Computed values

Crystal	Space group	System	Method	Remark	Energy of formation [eV/atom]	experiment
GaCuCs$_2$Cl$_6$	P-3m1	-	DFT-LDA	doubtful: it includes the strain energy of another functional's geometry	-1.5	-
InSc3N4	P4/mmm	-	DFT (PBE)	-	-1.3	-
GaAlNAs	R3m	-	MS2	-	-0.3	-
TiMoS4	P-6m2	-	DFT-LDA	-	-1.2	-
AlGaS$_3$	R32	-	DFT (PBE)	-	-0.7	-
SnHfNi$_2$O$_6$	R3	-	DFT (PBE)	-	-1.7	-
Ni3Sn-type Rh$_3$Mo	-	-	DFT (PBE)	-	-0.3	-
CaIrO3-type Ga$_2$O$_3$	-	-	WC	doubtful: the pseudopotential, basis or grid may have caused an error	-1.7	Ga2O3 (C2/m): formation enthalpy -2.22 eV/atom
Ga$_5$Ca	F-43m	-	r2SCAN meta-GGA	doubtful: it includes the strain energy of another functional's geometry	-0.1	-
Cs4SnPb3Br12	Im-3m	-	DFT-LDA	doubtful: it includes the strain energy of another functional's geometry	-1.5	-
BiTaPI	P3m1	-	DFT-LDA	doubtful: it includes the strain energy of another functional's geometry	0.0	-
InGa4P4Sb	R3m	-	MACE-MPA-0 (machine-learned potential)	-	-0.3	-
MoZr$_3$N$_2$	Imm2	-	DFT-LDA	-	-1.3	-
Ta2TiSi6	C222	-	optB88-vdW	doubtful: it includes the strain energy of another functional's geometry	-0.4	-
PbSi$_3$C$_2$Ge$_2$	P3m1	-	SevenNet-l3i5 (machine-learned potential)	doubtful: it includes the strain energy of another functional's geometry	0.2	-
Ag5CuSn2	Pm	-	DFT (PBEsol)	-	0.0	-
Sn$_2$Co$_2$Cu$_3$Ag	Amm2	-	DFT (PBE)	-	0.1	-
Na6ZnTl2	C2/m	-	PET-MAD-S 1.6 (machine-learned potential)	doubtful	-0.1	-
PdMnKF$_5$	Imma	-	PBE+U	-	-2.5	-
TiHfGe$_2$	Pmma	-	DFT (PBEsol)	-	-0.5	-
NbTiBa$_2$Te$_6$	P-3m1	-	SevenNet-0 (machine-learned potential)	-	-1.1	-
SnWS$_2$Se$_2$	-	2D sheet	DFT (PBEsol)	doubtful: it includes the strain energy of another functional's geometry	-0.3	-
Mg$_2$PBr	P-6m2	-	MACE-MPA-0+D3(BJ) (machine-learned potential)	-	-0.8	-
Nb$_2$Hf$_3$S$_{10}$	I4/mmm	-	r2SCAN meta-GGA	-	-1.1	-